Simulation summary

Task: estimate the DD-PBE0 on HSE06 geometries result for Zn on Si's site next to interstitial H in diamond cubic Si (Fd-3m) (charge 0, spin 1/2, about C1 symmetry, nucleus: Si with 3 Si at 2.32 to 2.35 Å and 1 Zn at 2.39 Å, with the most spin) (remark: probably depends on the cell's size; the isotropic part lacks core polarization).
Answer: isotropic ²⁹Si hyperfine coupling a -36.3 MHz and axial ²⁹Si hyperfine coupling b (A∥ = a + 2b) -19.7 MHz